Simulation summary

At the DD-RSH-CAM level, interstitial Si in alpha-GeTe (space group R3m) (remark: the guest may have taken a host atom's site; this charge state isn't settled) shows a distance from the Si atom to its nearest neighbour, Ge (charge +2) of 2.49 Å.
According to DD-RSH-CAM, Si on Se's site in alpha-GeSe (space group Pnma) has a distance from the Si atom to its nearest neighbour, Ge (charge 0) of 2.46 Å, a displacement of the Si atom from the lattice site (charge 0) of 0.75 Å, a distance from the Si atom to its nearest neighbour, Ge (charge -2) of 2.44 Å and a displacement of the Si atom from the lattice site (charge -2) of 0.10 Å.